DFT results

| Formula | System | Theory | Remark | EB(O 1s) − mean EB(O 1s, interior of defect-free a-SiO2 on the upper channel face) [eV] | Initial-state part of the O 1s shift relative to the mean line inside the amorphous SiO2 on the channel's upper face without the defect [eV] | Final-state (screening) part of the O 1s shift relative to the mean line inside the amorphous SiO2 on the channel's upper face without the defect [eV] |
|---|---|---|---|---|---|---|
| HfO2/SiO2 on Si(001) | O atom (bonded to 4 Hf at 2.09 to 2.51 Å; 4.2 Å from the defect's centre; 3.6 Å into the amorphous HfO2 from the SiO2/HfO2 interface nearest the channel's upper face) at an O vacancy (charge +2; 4.5 Å into the amorphous HfO2 from the SiO2/HfO2 interface nearest the channel's upper face) in a stack | PBEsol ΔSCF on HSE06 geometries | atoms' shifts narrowly missed their lab check; one small model of the interface; includes a wider rearrangement of the stack; a final state kept from drawing electrons into an empty level; includes this model's interface dipole | -1.05 | 0.35 | -1.40 |